α-cristobalite SiO2(101) with 4.9 single silanols per nm², band of the symmetric Mo-Cl stretch of Cl bonded to Mo (one mode per cell) at the reacting site after the step O-MoCl4* + N2H4 → O-MoCl3(NHNH2)* + HCl (earlier: MoCl5 binds at O-H and loses Cl as HCl), 1.6 nm² cell | r2SCAN+rVV10 (remark: the product may have lower forms) | bond length averaged over the stretching bonds 2.281 angstrom | Cartesian force constant of the bonded pair projected onto the bond axis 13.2 eV/Å²